Calculated properties

With DFT-LDA, we obtain for S3 Se1 Ta1 W1 (space group No. 156) (remark: doubtful) a density of states within about 0.4 eV of the Fermi level of 0.350 states/eV per atom.